Simulation summary

compound; symmetry; system; experimental value; functional; remark; result
ZrN (zirconium nitride); P6₃/mmc, hexagonal; (101̄1) surface; -; DFT (r2SCAN); -; surface formation energy 2.18 J m-2
Ba4Zr3TiO12; I4mm; -; -; hybrid DFT (HSE06); without LO-TO splitting; highest optical phonon frequency at Γ 803 cm^-1
CuCd2InSe4; I-42m; -; -; r²SCAN+rVV10; -; "mass per unit volume 5.69 g/cm3; E_compound − E_competing phases 8 meV per atom; cohesive energy Ec 3.15 eV per atom"
Sc₆ZrTe₉; P3̄1m, trigonal; -; -; DFT (r2SCAN); -; "mass per unit volume 5.58 g/cm3; E_compound − E_competing phases 75 meV per atom; cohesive energy Ec 4.47 eV per atom; total density of states (TDOS) at EF 0.57 per eV per atom"
ScPt₂In; Fm3̄m, cubic; -; -; DFT-PBEsol; -; net magnetization 0.00 Bohr magnetons per atom
Ag₂InAlSe₄; I4̄, tetragonal; carriers: electrons; -; a model fitted to full electron-phonon transport (PBEsol, on bands fitted to HSE06's); -; n-type PF_max (averaged over directions, model fitted to full electron-phonon matrix elements) 7.5 μW/(cm K²)
mullite-type Bi₂Al₄O₉; -; -; density 6.12 g/cm³; r²SCAN+rVV10; -; "mass per unit volume 6.28 g/cm3; E_compound − E_competing phases -20 meV per atom; cohesive energy Ec 5.76 eV per atom"
SrLaZnTl; Cmcm, orthorhombic; -; -; DFT (r2SCAN); -; B0 30 GPa
La₅W₂O₁₂; C2/m, monoclinic; -; -; r²SCAN+U; -; average volume per atom 15.4 Å³ per atom
BaAgCuSiSe₄; Cc, monoclinic; -; -; DFT (r2SCAN); -; "mass per unit volume 5.23 g/cm3; E_compound − E_competing phases 11 meV per atom; cohesive energy Ec 3.87 eV per atom"
Ti₃Mn₂Ni₅Sb₅; Imm2, orthorhombic; -; -; DFT (r2SCAN); -; E_f -0.54 eV per atom
α′-Ag₃In; -; -; -; r²SCAN+rVV10; -; E_f -0.05 eV per atom